| Compound | Symmetry | Theory | Hole mass (in the ab plane) [m_e] | Hole mass (along c) [m_e] |
|---|---|---|---|---|
| Y3Ag4InS8 | R-3m, no. 166 | r²SCAN+rVV10 | 0.78 | 0.65 |